{"compound": "La₃Al₂", "space_group": "P4/mbm", "method": "r²SCAN", "width of the photon-energy range with hyperbolic dispersion [eV]": 0.00, "interband ε2 averaged over 800–2500 nm": 46}
{"compound": "SrAuIn", "space_group": "P-6m2", "method": "r²SCAN", "width of the photon-energy range with hyperbolic dispersion [eV]": 0.00, "interband ε2 averaged over 800–2500 nm": 21}
{"compound": "Sr₃LaAg₄", "space_group": "P4/mmm", "method": "r²SCAN", "width of the photon-energy range with hyperbolic dispersion [eV]": 0.00, "interband ε2 averaged over 800–2500 nm": 19}
{"compound": "CaPd5Sb2", "space_group": "Immm", "method": "r²SCAN", "width of the photon-energy range with hyperbolic dispersion [eV]": 0.00, "interband ε2 averaged over 800–2500 nm": 34}
{"compound": "AgZnGa₃", "space_group": "Cmcm", "method": "r²SCAN", "width of the photon-energy range with hyperbolic dispersion [eV]": 0.00, "interband ε2 averaged over 800–2500 nm": 73}
{"compound": "Mg₆Rh₂Ag", "space_group": "P-3m1", "method": "r²SCAN", "width of the photon-energy range with hyperbolic dispersion [eV]": 0.00, "interband ε2 averaged over 800–2500 nm": 28}
{"compound": "Ag3Zn7Ga2", "space_group": "P2/m", "method": "r²SCAN", "width of the photon-energy range with hyperbolic dispersion [eV]": 0.00, "interband ε2 averaged over 800–2500 nm": 74}
{"compound": "PdRh₃Te₈", "space_group": "C2/m", "method": "r2SCAN+rVV10", "width of the photon-energy range with hyperbolic dispersion [eV]": 0.00, "interband ε2 averaged over 800–2500 nm": 28}